Calculated properties

crystal & system & theory & remark & result \\
\hline
α-cristobalite SiO$_{2}$(101) with a single-silanol density of 4.9 nm⁻² & band of the symmetric Ru-C stretch of CH bonded to two C and Ru (mixed with the skeletal bend at Ru bonded to seven C and O; one mode per cell) at the reacting site after the step O-H* + RuCpEt(CO)2 → O-Ru(C5H5)(CO)2* + C2H6, A$_{cell}$ = 1.6 nm² & r2SCAN+rVV10 & the product may have lower forms & average interatomic distance in the bonds that stretch 2.289 angstrom; bond-projected interatomic force constant in Cartesian coordinates 3.6 eV/Å² \\
hydroxylated m-HfO$_{2}$(-111) surface (OH coverage: 2.3 nm⁻² terminal, 2.3 nm⁻² bridging) & band of the O-H stretch of OH bonded to Hf (one mode per cell) at the reacting site before the step O-H* + TiCl4 → O-TiCl3* + HCl, A$_{cell}$ = 1.3 nm² & PBEsol & - & average interatomic distance in the bonds that stretch 0.972 angstrom \\
Si(110) covered with hydrogen except at the reacting site & band of the symmetric C-H stretch of CH3 bonded to Ge (one mode per cell) at the reacting site before the step CH3* + H* → CH4(g) (at two bonded surface atoms (Ge-CH3 and Ge-H)), A$_{cell}$ = 1.3 nm² & rev-vdW-DF2 & - & average interatomic distance in the bonds that stretch 1.099 angstrom \\
uncovered (110) face of molybdenum & band of the Al-O stretch of O bonded to Al, C and two Mo (mixed with the skeletal bend at O bonded to Al, C and two Mo; skeletal bend at Mo bonded to Al, 10 Mo and O; the higher in wavenumber of 2 such; one mode per cell) at the reacting site after the step AlMe2(OiPr) → AlMe(OiPr)* + Me*, A$_{cell}$ = 1.1 nm² & PBEsol & the product may have lower forms & average interatomic distance in the bonds that stretch 1.897 angstrom \\
bare buckled-dimer Ge(100)-p(2×2) surface & band of the C-H stretch of CH3 bonded to N (the lower in wavenumber of 2 such; one mode per cell) at the reacting site after the step SiMe3(NMe2) → SiMe3* + NMe2*, A$_{cell}$ = 1.3 nm² & r2SCAN+rVV10 & the product may have lower forms & average interatomic distance in the bonds that stretch 1.105 angstrom; bond-projected interatomic force constant in Cartesian coordinates 26.3 eV/Å² \\
hydroxylated α-Al$_{2}$O$_{3}$(0001) surface with 15.3 bridging OH groups per nm² & band of the O-H stretch of hydrogen-bonded OH bonded to two Al (the lower in wavenumber of 2 such; one mode per cell) at the reacting site after the step O-H* + MoOCl4 → O-MoOCl3* + HCl, A$_{cell}$ = 1.4 nm² & r2SCAN+rVV10 & the product may have lower forms & average interatomic distance in the bonds that stretch 0.972 angstrom; bond-projected interatomic force constant in Cartesian coordinates 44.0 eV/Å²; H···Cl hydrogen bond distance 2.29 angstrom \\
OH-terminated wurtzite ZnO(0001) (5.6 bridging OH nm⁻²) & band of the antisymmetric Si-C stretch of CH3 bonded to Si (mixed with the rock of CH3 bonded to Si; 2 modes per cell) at the reacting site after the step O-H* + SiMe3(NMe2) → O-SiMe3* + HNMe2, A$_{cell}$ = 1.1 nm² & r2SCAN+rVV10 & the slab has an unscreened polarization field; the product may have lower forms & average interatomic distance in the bonds that stretch 1.879 angstrom; bond-projected interatomic force constant in Cartesian coordinates 14.0 eV/Å²; fraction of the band's vibrational character from the assigned motion 57 % \\
4H-SiC(0001) with each surface Si atom singly terminated by hydrogen & band of the symmetric N-C stretch of CH3 bonded to N (mixed with the rock of CH3 bonded to N; 3 modes per cell) at the reacting site after the step Si-H* + Hf(NMe2)4 → Si-Hf(NMe2)3* + HNMe2, A$_{cell}$ = 1.0 nm² & r2SCAN+rVV10 & the product may have lower forms & average interatomic distance in the bonds that stretch 1.453 angstrom; bond-projected interatomic force constant in Cartesian coordinates 19.6 eV/Å²; fraction of the band's vibrational character from the assigned motion 73 % \\
OH-terminated amorphous InGaZnO$_{4}$ (6.9 OH nm⁻²) & band of the Ga-O stretch of OH bonded to Ga (mixed with the bend of OH bonded to two Zn; the lower in wavenumber of 2 such; one mode per cell) at the reacting site before the step O-HfCl3* + H2O → O-HfCl2(OH)* + HCl (earlier: HfCl4 binds at O-H and loses Cl as HCl), A$_{cell}$ = 1.2 nm² & r2SCAN+rVV10 & one small patch, and a learned potential made the glass; other bonds also changed, which the equation doesn't show & average interatomic distance in the bonds that stretch 1.815 angstrom; bond-projected interatomic force constant in Cartesian coordinates 17.2 eV/Å²; fraction of the band's vibrational character from the assigned motion 66 % \\
β-Si$_{3}$N$_{4}$(0001) (NH$_{2}$: 6.0 nm⁻², NH: 6.0 nm⁻²) & band of the Hf-N stretch of NH2 bonded to Hf (one mode per cell) at the reacting site after the step N-Hf(NH2)(NMe2)2* + NH3 → N-Hf(NH2)2(NMe2)* + HNMe2 (earlier: Hf(NMe2)4 binds at N-H and loses NMe2 as HNMe2, then NH3 replaces the grafted group's NMe2 with NH2, releasing HNMe2), A$_{cell}$ = 1.5 nm² & PBEsol & another conformer than in r2SCAN+rVV10; the product may have lower forms & average interatomic distance in the bonds that stretch 2.095 angstrom \\
uncovered (0001) face of ruthenium & band of the C-C stretch of CH bonded to two C and two Ru (mixed with the Ru-C stretch of C bonded to two C and four Ru; bend of CH bonded to two C and two Ru; the lower in wavenumber of 2 such; one mode per cell) at the reacting site after the step RuCp2 → C10H9Ru* + H* (RuCp2 dissociates at a C-H bond of a ring), A$_{cell}$ = 1.0 nm² & r2SCAN+rVV10 & the product may have lower forms & average interatomic distance in the bonds that stretch 1.499 angstrom; bond-projected interatomic force constant in Cartesian coordinates 15.5 eV/Å²; fraction of the band's vibrational character from the assigned motion 34 % \\
zinc-blende ZnS(110), with one H2S for each top Zn, a third of them split into SH and H & band of the S-H stretch of weakly hydrogen-bonded SH2 bonded to Zn (the higher in wavenumber of 2 such; one mode per cell) at the reacting site before the step S-H* + HfCl4 → S-HfCl3* + HCl, 1.2 nm² cell & PBEsol & - & average interatomic distance in the bonds that stretch 1.384 angstrom \\
bare Co(0001) & band of the C-C stretch of CH bonded to two C (mixed with the bend of CH bonded to two C; bend of CH bonded to two C and two Co; the 3rd highest in wavenumber of 4 such; one mode per cell) at the reacting site after the step aniline → NHPh* + H* (aniline dissociates at a bond to H), 0.8 nm² cell & PBEsol & the product may have lower forms & average interatomic distance in the bonds that stretch 1.442 angstrom \\
GaN(10-10), with one F on each top Ga and one H on each top N & band of the antisymmetric Ga-N stretch of NH bonded to three Ga (11 modes per cell), A$_{cell}$ = 1.0 nm² & PBEsol & - & average interatomic distance in the bonds that stretch 1.942 angstrom \\
bare InAs(110) & band of the antisymmetric C-H stretch of CH3 bonded to N (2 modes per cell) at the reacting site after the step SiMe3(NMe2) → SiMe3* + NMe2*, 1.6 nm² cell & PBEsol & the product may have lower forms & average interatomic distance in the bonds that stretch 1.107 angstrom \\
uncovered (111) face of iridium & band of the antisymmetric Mo-F stretch of F bonded to Ir and Mo (one mode per cell) at the reacting site after the step MoF6 → MoF5* + F*, A$_{cell}$ = 1.0 nm² & PBEsol & the product may have lower forms & average interatomic distance in the bonds that stretch 2.130 angstrom \\
O-covered W(110) (2×1, 0.5 ML, threefold hollows) & band of the antisymmetric W-O stretch of O bonded to Si and three W (the lower in wavenumber of 2 such; one mode per cell) at the reacting site after the step SiMe3(NMe2) → SiMe3* + NMe2*, A$_{cell}$ = 1.1 nm² & r2SCAN+rVV10 & the product may have lower forms & average interatomic distance in the bonds that stretch 2.267 angstrom; bond-projected interatomic force constant in Cartesian coordinates 2.4 eV/Å²; fraction of the band's vibrational character from the assigned motion 67 % \\
adsorbate-free hexagonal La$_{2}$O$_{3}$(0001) & band of the antisymmetric La-O stretch of O bonded to three La and Mo (mixed with the La-O stretch of O bonded to La and Mo; 2 modes per cell) at the reacting site after the step MoO2Cl2 → MoO2Cl* + Cl*, A$_{cell}$ = 1.2 nm² & PBEsol & the product may have lower forms & average interatomic distance in the bonds that stretch 2.363 angstrom \\
uncovered (111) face of aluminum & band of the C-H stretch of CH3 bonded to N (the lower in wavenumber of 2 such; one mode per cell) at the reacting site after the step SiMe3(NMe2) → SiMe3* + NMe2*, A$_{cell}$ = 1.1 nm² & PBEsol & the product may have lower forms & average interatomic distance in the bonds that stretch 1.114 angstrom \\
NH$_{2}$/H-terminated AlN(10-10) (one NH$_{2}$ on each surface Al, one H on each surface N) & band of the N-H stretch of weakly hydrogen-bonded NH bonded to Al and Hf (one mode per cell) at the reacting site before the step N-H* + N-Hf(NH2)3* → (N)2Hf(NH2)2* + NH3 (earlier: HfCl4 binds at N-H and loses Cl as HCl, then NH3 replaces the grafted group's Cl with NH2, releasing HCl (three times)), A$_{cell}$ = 0.9 nm² & PBEsol & another conformer than in r2SCAN+rVV10 & average interatomic distance in the bonds that stretch 1.035 angstrom \\